First-principles data

LAK on r2SCAN geometries gives an O atom (bonded to 1 In, 1 Ga and 2 Zn; 3.06 Å from the defect) at an O vacancy (charge 0; the missing O was bonded to 3 In and 1 Zn; nearest metals In at 1.5 Å, Zn at 1.8 Å, In at 2.3 Å, In at 2.9 Å and Zn at 3.3 Å) in amorphous In-Ga-Zn oxide (In:Ga:Zn = 5:1:6) (remark: such values missed their lab check; a learned potential made the glass) a C_Q(¹⁷O) of 4.00 MHz.